DFT results

We ran DFT (r2SCAN) on an excess chlorine atom in a-WSi2 (energetically preferred site, mean of the cells) (remark: a most stable site has a host atom moved to another place, and a lower one may have been missed; a learned potential made the glass) and found that its distance from Cl to the nearest host atom is 2.38 Å and its coordination number of Cl is 2.
We ran DFT (r2SCAN) on an excess chlorine atom in a-Ti37Al27C36 (mean over cells, at the highest saddle of the easiest endless path) (remark: a learned potential made the glass) and found that its distance from Cl to the nearest host atom is 2.23 Å and its coordination number of Cl is 4.
We ran DFT (r2SCAN) on an excess chlorine atom in a-Ta2N (energetically preferred site, mean of the cells) (remark: a most stable site has a host atom moved to another place, and a lower one may have been missed; a learned potential made the glass) and found that its distance from Cl to the nearest host atom is 2.45 Å and its coordination number of Cl is 5.3.